Simulation summary

With r2SCAN+rVV10, we obtain for InMe3 adsorbed on bare Si0.5Ge0.5(100), with buckled dimers (p(2×2)) (coverage 0.82 per nm², reacted: split into InCH3 (on Ge and Si), CH3 (on Ge) and CH3 (on Si), 2 In-C bonds opened) (remark: one random arrangement of the alloy) a q_Bader(adsorbate), summed over its original atoms of -0.62 e and an adsorption-induced vacuum level shift of -0.72 eV.
With HSE06 hybrid DFT, we obtain for interstitial Ti in 4H-SiC [P63mc] (in its lowest form at each charge) (remark: not checked against measurements) a defect relaxation volume in charge state +2 at E_F = E_VBM of 12.1 Å^3, a charge-state +2 relaxation volume, Fermi level pinned to the conduction band edge of 12.9 Å^3, a gradient of formation energy against tensile biaxial strain, (001) plane, charge +2, p-type limit (E_F at VBM) of -435 meV/% and a formation energy change per unit tensile strain under [100] uniaxial stress, q = +2, E_F at the valence band maximum of -172 meV/%.
With PBE0-D3(BJ)//ωB97X-D3(BJ), we obtain for the gas-phase protolysis Ni(CH2CHCH2)Cp + HI → NiCpI + CH3CHCH2 (remark: the same calculation in ωB97M-V missed its lab check on transition metals' reaction enthalpies) an enthalpy of reaction at 298 K of -98.4 kJ mol⁻¹.
With r2SCAN+rVV10, we obtain for Na on the Ba site at the 180° ferroelectric domain wall on the (100) plane in tetragonal BaTiO3 (with a and b clamped to SrTiO3, charge -1, defect at (0, 0, 0) of the non-polar parent's cell, one defect per 65 Å² of wall, wall moving held flat) (remark: not checked against measurements; the defect partly reverses its neighbours; uncorrected for its images' field, which can attract the wall) an energy barrier for the domain wall to step through the defect in the easier direction of 0.326 eV, an E_a for the wall step through the defect, harder direction of 0.373 eV, a highest overall energy barrier for domain-wall motion past the defect in the easier direction of 0.374 eV and an overall energy barrier for the domain wall to pass the defect, harder direction of 0.375 eV.
Calculations on the gas-phase dissociative electron attachment e⁻ + ZnH(SiMe3) → Zn(SiMe3) + H⁻ with PBE0-D3(BJ)//ωB97X-D3(BJ) (remark: not checked against measurements) yield an E_th (thermochemical, 0 K) of 2.44 eV.
Calculations on the H-transfer step from adsorbed CH3CH(CH3)CH2CH(CH3)CH3 to the Ru(10-15) surface, CH3CH(CH3)CH2CH(CH3)CH3* → CH3CH(CH3)CH2C(CH3)CH3* + H* with rev-vdW-DF2 yield a C–H distance in the transition state, breaking bond of 1.43 Å, a modulus of the imaginary harmonic frequency of the transition structure on a rigid slab of 678 cm-1, a q_ads(TS), net Bader charge of -0.02 e and an E_ZPE(TS) − E_ZPE(IS) of -0.17 eV.
Calculations on an O atom (bonded to 1 In, 1 Ga and 1 Zn at 1.79 to 2.03 Å) in amorphous In-Ga-Zn-O (In:Ga:Zn = 4:2:3) (defect-free, quenched sample 4) with HSE06 on r2SCAN geometries (remark: such values missed their lab check; a learned potential made the glass) yield a NQCC C_Q for ¹⁷O of 3.81 MHz.
Calculations on the Ba-Zn-Sn compound BaZn2Sn2 [No. 129] (r2SCAN structure) with DFT (PBEsol) yield a ballistic conductance per unit area across the (001) plane of 0.136 ×10¹⁵ S/m², a ballistic conductance per unit area across the (100) plane of 0.413 ×10¹⁵ S/m², a ballistic conductance per unit area across the (110) plane of 0.373 ×10¹⁵ S/m², a ballistic conductance per unit area across the (101) plane of 0.391 ×10¹⁵ S/m² and a ballistic conductance per unit area across the (111) plane of 0.364 ×10¹⁵ S/m².
With rev-vdW-DF2//r2SCAN+rVV10, we obtain for the etch step CH3Cl(g) → CH3 (on 1 Ir) + Cl (on 1 Ir) (CH3Cl breaking its C-Cl bond) on clean (110) surface of IrO2 (1.20 nm² cell) (remark: not checked against measurements) a pre-reaction adsorption energy, negative for a bound state of -1.40 eV.
With DFT (PBEsol), we obtain for Mo_3 on Si(111):CH3, one CH3 per outermost Si atom (unreacted with the surface) (remark: the same calculation in r2SCAN+rVV10 missed its lab check; rests on an intact structure that is metastable against reacting with the surface; the flat form isn't level) an energy of the heaped or upright form less the flat-lying form of -0.32 eV.
Calculations on the band of the antisymmetric Si-O stretch of O bonded to two Si (one mode per cell) at the reacting site before the step O-SiH2I* + H2O → O-SiH2(OH)* + HI (earlier: SiH2I2 binds at O-H and loses I as HI) on α-cristobalite SiO2(101) with 4.9 single silanols per nm² (1.6 nm² cell) with DFT (PBEsol) yield a mean bond length ⟨r⟩ of the stretching bonds of 1.621 Å.
With r2SCAN on r2SCAN+rVV10 geometries, we obtain for the adsorbed product of the step O-H* + O-SiHCl2* → (O)2SiHCl* + HCl (earlier: SiHCl3 binds at O-H and loses Cl as HCl) on hydroxylated (0001) surface of α-Al2O3 with a bridging OH density of 15.3 nm⁻² (coverage 0.73 per nm²) (remark: the product may have lower forms) an adsorbate-induced VL shift vs. the surface before adsorption of 0.70 eV.